[GGA-PBEsol] Ag2H2OTe (space group Pm): average first-shell bond length around the Ag site = 2.489 angstrom
[GGA-PBEsol] indium silver oxide In3Ag5O4 (space group Pm): average first-shell bond length around the Ag site = 2.292 angstrom
[GGA-PBE] intermetallic PtAg3 (space group P2/m): average first-shell bond length around the Ag site = 2.973 angstrom